[DFT-HSE06] tetragonal BeCdSn2As4 (I-4, no. 82), (101)-oriented surface, half a layer of Cd termination above As, from the bulk band edges: E_vac − E_CBM = 4.16 eV
[DFT-HSE06] InSiTe3 (P-31m), (10-13) surface, ending in Te over Te, SiTe, In, Te and Te, from the bulk band edges: E_vac − E_CBM = 4.59 eV